| compound | space group | case | functional | mean C–Si distance over 3 neighbors of the defect C atom in a 64-site cell with one k-point [Å] | defect bond length d_Cl-Si from a single-k-point calculation in the 64-site supercell [Å] |
|---|---|---|---|---|---|
| diamond cubic elemental silicon | Fd-3m, no. 227 | C-Cl pair (C_Si–Cl_i), charge -1, Cs but nearly C3v symmetry | RPBE at r2SCAN's lattice | 1.919 | 2.074 |